First-principles data

formula	space group	method	result
columbite-type nickel(II) metavanadate	Pbcn	r2SCAN+U	square root of the a-axis mean-square displacement of O at 298 K 0.074 Å; r.m.s. amplitude of vibration of oxygen parallel to the b axis at 298 K 0.076 Å; rms displacement of O along c at 298 K 0.071 Å
SrMgSi$_2$	Pnma	r²SCAN	square root of the a-axis mean-square displacement of Sr at 298 K 0.088 Å; r.m.s. amplitude of vibration of strontium parallel to the b axis at 298 K 0.093 Å; rms displacement of Sr along c at 298 K 0.092 Å; square root of the a-axis mean-square displacement of Mg at 298 K 0.102 Å; r.m.s. amplitude of vibration of magnesium parallel to the b axis at 298 K 0.092 Å; rms displacement of Mg along c at 298 K 0.091 Å
Cu$_2$BeSiS$_4$	I$\bar{4}$2m	r²SCAN	rms displacement of S along c at 298 K 0.082 Å; root mean square atomic displacement (S, ⊥ c, 298 K) 0.082 Å
SrFe(PO$_4$)F$_2$	P2$_1$/c	r2SCAN+U	square root of the a-axis mean-square displacement of P at 298 K 0.066 Å; r.m.s. amplitude of vibration of phosphorus parallel to the b axis at 298 K 0.074 Å; rms displacement of P along c at 298 K 0.068 Å; square root of the a-axis mean-square displacement of O at 298 K 0.096 Å; r.m.s. amplitude of vibration of oxygen parallel to the b axis at 298 K 0.097 Å; rms displacement of O along c at 298 K 0.097 Å
CrRh2Te4	C2/m	r²SCAN	square root of the a-axis mean-square displacement of Te at 298 K 0.091 Å; r.m.s. amplitude of vibration of tellurium parallel to the b axis at 298 K 0.082 Å; rms displacement of Te along c at 298 K 0.081 Å
Hf$_2$Pt$_2$InBi	I$\bar{4}$2d	r²SCAN	rms displacement of Bi along c at 298 K 0.069 Å; root mean square atomic displacement (Bi, ⊥ c, 298 K) 0.067 Å
C$_7$H$_3$N$_2$NaO$_6$	P3$_1$21	r2SCAN+rVV10	rms displacement of Na along c at 298 K 0.131 Å; root mean square atomic displacement (Na, ⊥ c, 298 K) 0.128 Å; rms displacement of C along c at 298 K 0.134 Å; root mean square atomic displacement (C, ⊥ c, 298 K) 0.131 Å; rms displacement of O along c at 298 K 0.182 Å; root mean square atomic displacement (O, ⊥ c, 298 K) 0.197 Å
ZnCoIrO$_6$	P$\bar{3}$1c	r2SCAN+U	rms displacement of Zn along c at 298 K 0.086 Å; root mean square atomic displacement (Zn, ⊥ c, 298 K) 0.082 Å; rms displacement of Co along c at 298 K 0.066 Å; root mean square atomic displacement (Co, ⊥ c, 298 K) 0.059 Å; rms displacement of Ir along c at 298 K 0.061 Å; root mean square atomic displacement (Ir, ⊥ c, 298 K) 0.055 Å
LiH2C5O4	P-1	r²SCAN	square root of the a-axis mean-square displacement of Li at 298 K 0.133 Å; r.m.s. amplitude of vibration of lithium parallel to the b axis at 298 K 0.136 Å; rms displacement of Li along c at 298 K 0.169 Å; square root of the a-axis mean-square displacement of H at 298 K 0.187 Å; r.m.s. amplitude of vibration of hydrogen parallel to the b axis at 298 K 0.158 Å; rms displacement of H along c at 298 K 0.215 Å
LaCoGe$_2$	Cmcm	r²SCAN	square root of the a-axis mean-square displacement of La at 298 K 0.078 Å; r.m.s. amplitude of vibration of lanthanum parallel to the b axis at 298 K 0.077 Å; rms displacement of La along c at 298 K 0.076 Å; square root of the a-axis mean-square displacement of Co at 298 K 0.091 Å; r.m.s. amplitude of vibration of cobalt parallel to the b axis at 298 K 0.077 Å; rms displacement of Co along c at 298 K 0.085 Å
Ba$_2$GeSb$_4$S$_{10}$	P4$_2$/mbc	r2SCAN+rVV10	rms displacement of Ba along c at 298 K 0.120 Å; root mean square atomic displacement (Ba, ⊥ c, 298 K) 0.127 Å; rms displacement of Ge along c at 298 K 0.096 Å; root mean square atomic displacement (Ge, ⊥ c, 298 K) 0.111 Å; rms displacement of Sb along c at 298 K 0.131 Å; root mean square atomic displacement (Sb, ⊥ c, 298 K) 0.119 Å
K$_2$Te$_3$ (dipotassium tritelluride)	Pnma	r2SCAN+rVV10	square root of the a-axis mean-square displacement of K at 298 K 0.193 Å; r.m.s. amplitude of vibration of potassium parallel to the b axis at 298 K 0.150 Å; rms displacement of K along c at 298 K 0.187 Å; square root of the a-axis mean-square displacement of Te at 298 K 0.138 Å; r.m.s. amplitude of vibration of tellurium parallel to the b axis at 298 K 0.150 Å; rms displacement of Te along c at 298 K 0.162 Å